Computed values

Within PBEsol, an As atom replacing Si at the coincident-lattice interface between tetragonal MoSi₂(110) and the O-terminated (0001) face of α-quartz SiO₂ (one solute atom per 1.59 nm², with SiO₂ strained 4.4% and 4% to fit a 9:7 surface-cell match at 19° rotation) (remark: the same calculation in r2SCAN missed its lab check; an idealized interface, with no sites tried inside the SiO2; the partner has distorted; the conductor would break within itself first; the fracture surfaces are metastable; the bare oxygen-rich face may have a lower form) is found to have a Rice-Wang strengthening energy per solute atom (positive = strengthening, negative = embrittling), solute remaining on the MoSi₂ surface of -1.47 eV.
Within RPBE, Cu(Pt) Σ11 (113)/[11̄0] symmetric tilt grain boundary, fcc Cu host with Pt at the boundary (A = 0.85 nm² per solute) (remark: only its sign in r2SCAN was checked against measurements) is found to have an effect of solute on work of separation, per solute atom, Rice-Wang (positive = cohesion-enhancing, negative = embrittling), ground-state solute site on either fracture surface of 0.09 eV.
Within PBEsol, hydrogen segregated at the Cu(111)∥Al-terminated wz-AlN(0001) coincidence interface (one solute atom per 0.72 nm², with AlN strained -2.2% and -2.2% to fit a 13:9 surface-cell match at 13.9° rotation) (remark: the same calculation in r2SCAN missed its lab check; an idealized interface, with no sites tried inside the AlN; the conductor would break within itself first) is found to have a Rice-Wang strengthening energy per solute atom (positive = strengthening, negative = embrittling), solute remaining on the Cu surface of -0.48 eV.
Zr on the Cu sublattice at the coincidence-matched interface of Al-terminated θ-CuAl₂(001) and bilayer graphene (1.08 nm² per solute atom, 3:20 coincidence of surface unit cells, 15° in-plane rotation, strain in graphene of 3.5% and -0.4%) was studied in rev-vdW-DF2 (remark: the same calculation in r2SCAN missed its lab check; an idealized interface, with no sites tried inside the graphene; a lower, rearranged form isn't counted), where its Rice-Wang strengthening energy per solute atom (positive = strengthening, negative = embrittling), solute remaining on the CuAl₂ surface equals -0.11 eV.
Within r2SCAN, Cu at the Σ5 (210)/[001] symmetric tilt GB in body-centred cubic W (A = 0.90 nm² per solute) (remark: only its sign was checked against measurements) is found to have an effect of solute on work of separation, per solute atom, Rice-Wang (positive = cohesion-enhancing, negative = embrittling), ground-state solute site on either fracture surface of -0.77 eV and a change in work of separation per area, solute in the most favourable surface site on either side of the fracture of -0.14 J/m2.
Within RPBE, Cu at the Σ19 (331) symmetric tilt boundary about the [11̄0] axis in fcc Al (A = 0.87 nm² per solute) (remark: only its sign in r2SCAN was checked against measurements) is found to have an effect of solute on work of separation, per solute atom, Rice-Wang (positive = cohesion-enhancing, negative = embrittling), ground-state solute site on either fracture surface of 0.12 eV.
MnP-type NiSi with Co substituted on Si sites at the (101) twin boundary (A = 1.01 nm² per solute) was studied in r2SCAN (remark: not checked against measurements; the fracture surfaces are metastable), where its Rice-Wang change in work of separation per solute atom, solute left in its as-cleaved position (negative if embrittling) equals -0.25 eV, its change in the Griffith work of interfacial separation due to the solute (solute left at the site where cleavage finds it) equals -0.04 J/m2 and its FS segregation energy of the solute from a substitutional site in bulk NiSi, solute remaining at the site exposed by cleavage (negative = bound) equals -0.32 eV.
Cl at the Σ13 (31-40)[0001] symmetric tilt grain boundary in hcp Ru (one solute atom per 0.83 nm²) was studied in r2SCAN (remark: only its sign was checked against measurements; the host has moments that may be an artifact), where its Rice-Wang change in work of separation per solute atom, solute left in its as-cleaved position (negative if embrittling) equals -3.45 eV and its change in the Griffith work of interfacial separation due to the solute (solute left at the site where cleavage finds it) equals -0.67 J/m2.
Within RPBE, Ca solute at the Σ9(114)[11̄0] STGB in bcc Mo (A = 0.84 nm² per solute) (remark: only its sign in r2SCAN was checked against measurements) is found to have an effect of solute on work of separation, per solute atom, Rice-Wang (positive = cohesion-enhancing, negative = embrittling), ground-state solute site on either fracture surface of -1.80 eV.
Within r2SCAN, the Σ3 (111)[11̄0] symmetric tilt CSL boundary in CsCl-type RhAl with Rh substituted by Nb (A = 0.61 nm² per solute) (remark: not checked against measurements; the fracture surfaces are metastable) is found to have an effect of solute on work of separation, per solute atom, Rice-Wang (positive = cohesion-enhancing, negative = embrittling), ground-state solute site on either fracture surface of -0.16 eV, a change in work of separation per area, solute in the most favourable surface site on either side of the fracture of -0.04 J/m2 and a surface segregation energy from a substitutional site in bulk RhAl, solute at its most stable site on either fracture surface (negative if bound) of -1.77 eV.
Ti substituting for Ni at the coincidence interface of Si-terminated NiSi2(111) with O-terminated α-quartz SiO2(0001) (one solute atom per 0.88 nm², with SiO₂ strained 2.4% and 2.4% to fit a 7:4 surface-cell match at 19.1° rotation) was studied in RPBE (remark: the same calculation in r2SCAN missed its lab check; an idealized interface, with no sites tried inside the SiO2; the partner has distorted; the two sides sheared, so it depends on the coverage; the conductor would break within itself first; the bare oxygen-rich face may have a lower form), where its Rice-Wang strengthening energy per solute atom (positive = strengthening, negative = embrittling), solute remaining on the NiSi₂ surface equals -1.09 eV.
Within r2SCAN, germanium at the coincidence-lattice interface of iridium (111) with the oxygen-terminated (0001) face of α-quartz SiO₂ (one solute atom per 0.83 nm², with SiO₂ strained -0.4% and -0.4% to fit a 13:4 surface-cell match at 13.9° rotation) (remark: this method missed its lab check; an idealized interface, with no sites tried inside the SiO2; the partner has distorted; may depend strongly on the coverage; the fracture surfaces are metastable; the bare oxygen-rich face may have a lower form) is found to have a Rice-Wang strengthening energy per solute atom (positive = strengthening, negative = embrittling), solute remaining on the Ir surface of 0.11 eV and a change in work of separation per area for cleavage that leaves the solute on iridium of 0.02 J/m2.
Within r2SCAN, Mg at the coincidence interface of Ir(111) with Ti-terminated TiN(111) (one solute atom per 1.02 nm², matched at 16:13 surface cells, rotated by 13.9°, TiN strained by 0.8% and 0.8%) (remark: this method missed its lab check; an idealized interface, with no sites tried inside the TiN; the conductor would break within itself first) is found to have a Rice-Wang strengthening energy per solute atom (positive = strengthening, negative = embrittling), solute remaining on the TiN surface of 0.71 eV and a segregation-induced change in W_sep per unit area (solute staying on the TiN fracture surface) of 0.11 J/m2.
interstitial F at the coincidence interface of NiAl(110) with two sheets of graphene (one solute atom per 1.04 nm², matched at 9:20 surface cells, rotated by 30°, graphene strained by 0.8% and -1.2%) was studied in r2SCAN+rVV10 (remark: the same calculation in r2SCAN missed its lab check; an idealized interface, with no sites tried inside the graphene), where its Rice-Wang strengthening energy per solute atom (positive = strengthening, negative = embrittling), solute remaining on the NiAl surface equals -0.24 eV and its segregation-induced change in W_sep per unit area (solute staying on the NiAl fracture surface) equals -0.04 J/m2.
Within r2SCAN, substitutional Cu on the Co site at the coincidence-site interface of Si-terminated CoSi₂(111) and elemental Ru(0001) (one solute atom per 0.86 nm², with Ru strained 2% and 2% to fit a 7:13 surface-cell match at 5.2° rotation) (remark: this method missed its lab check; an idealized interface, with no sites tried inside the Ru; the conductor would break within itself first) is found to have a Rice-Wang strengthening energy per solute atom (positive = strengthening, negative = embrittling), solute remaining on the Ru surface of 1.17 eV and a change in work of separation per area for cleavage that leaves the solute on ruthenium of 0.22 J/m2.
Within r2SCAN, solute Ti at the coherent Rh(111)/Ru(0001) heterointerface (one solute atom per 0.75 nm², with Ru strained -0.6% and -0.6% to fit a 1:1 surface-cell match at 0° rotation) (remark: this method missed its lab check; an idealized interface, with no sites tried inside the Ru; the host has moments that may be an artifact; the conductor would break within itself first) is found to have a Rice-Wang strengthening energy per solute atom (positive = strengthening, negative = embrittling), solute remaining on the Rh surface of -0.56 eV and a change in work of separation per area for cleavage that leaves the solute on rhodium of -0.12 J/m2.